Compound & Symmetry & Method & Result \\
\hline
tetragonal TiRuPdGa & I$\bar{4}$m2 & DFT-PBEsol & elastic constant C13 171.2 GPa; elastic constant C33 282.1 GPa; elastic constant C44 97.64 GPa; Drude plasma energy (mean over directions) 4.372 eV; Drude plasma energy (in the basal plane) 1.380 eV; Drude plasma energy (along c) 7.317 eV \\
tetragonal CuAl$_4$ & I4/mmm & DFT (LDA) & density of states within about 0.2 eV of the Fermi level 0.346 states/eV per atom \\